Computed values

PET-OMat-S+D3(BJ) (machine-learned potential) gives Ge5N8Si (R-3m) (remark: without LO-TO splitting) a top zone-centre optical mode of 836 cm^-1. PBE+D3(BJ) gives indium(II) sulfide (C2/m) ((001) in-plane biaxial strain of +1%, no out-of-plane cell relaxation) a mean NN distance of 2.563 Å, a minimum distance from In to its nearest neighbors of 2.563 Å and a maximum distance from In to its first-shell neighbors of 2.805 Å. r2SCAN meta-GGA gives Lu3NbO7 (Cmmm) a reciprocal of the direction-averaged inverse hole effective mass of 1.536 m0. rev-vdW-DF2 predicts that ClCr2P (P4mm) has a DOS within ~0.4 eV of EF of 0.780 states/eV per atom and a maximum site-projected spin moment of 0.500 μ_B. DFT (PBEsol) gives KNbSe3 (R3m) (remark: doubtful: the gap is so narrow that the bands may be crossed or inverted) a theoretical bandgap energy of 0.11 eV. GFN1-xTB (tight binding) predicts that Ge2SiSn (P-4m2) (under biaxial strain of +0.75% in the (100) plane) has a volume of 25.5 Å³ per atom. HSE06@PBE gives Ge3N8Si3 (Pm) (under biaxial strain of +0.75% in the (001) plane) a theoretical direct band gap of 4.824 eV. DFT-LDA gives PbSb2Te4 (R-3m) (remark: doubtful: the gap is so narrow that the bands may be crossed or inverted) a theoretical direct band gap of 0.131 eV. HSE06 hybrid DFT gives a two-dimensional (2D) nanosheet of Ge2SSe a theoretical bandgap energy of 1.49 eV. PET-OMAD-S (machine-learned potential) predicts that C2GePb (P-4m2) has a single-crystal elastic constant C44 of 91.35 GPa, a Hill-averaged Poisson ratio of 0.252, a polycrystalline longitudinal elastic wave velocity vl of 5.274 km s⁻¹, a vt (polycrystal) of 3.037 km s⁻¹ and a θD from the mean sound velocity of 409.2 K. rev-vdW-DF2 gives a two-dimensional (2D) nanosheet of Ge4SSeTe2 a length of lattice vector a of 4.046 Å, a lattice constant b of 8.564 Å, a mean NN distance of 2.609 Å, a height difference Δz between the highest and lowest atoms of 8.602 Å, a minimum distance from Te to its nearest neighbors of 2.765 Å and a maximum distance from Te to its first-shell neighbors of 2.818 Å. PET-OMAD-S (machine-learned potential) predicts that As2Ga5NP2 (R3m) has a single-crystal elastic constant C44 of 37.35 GPa.